Simulation summary

Q: What does r2SCAN+rVV10 give for rhombohedral SnSTe (R-3m)?
A: The volumetric mass density is 5.620 g/cc, the avg. NN distance r_NN is 2.729 Å, the length of lattice vector a is 3.885 Å, the c-axis lattice parameter is 37.76 Å and the min. NN distance for Sn is 2.645 Å.